Computed values

a-InGaZnO₄, In atom (bonded to 5 O at 2.11 to 2.28 Å), defect-free quenched configuration #8; DFT (r2SCAN) (remark: such values missed their lab check, which had only other elements; a learned potential made the glass); quadrupole coupling C_Q of ¹¹⁵In 233 MHz; field-gradient asymmetry η 0.88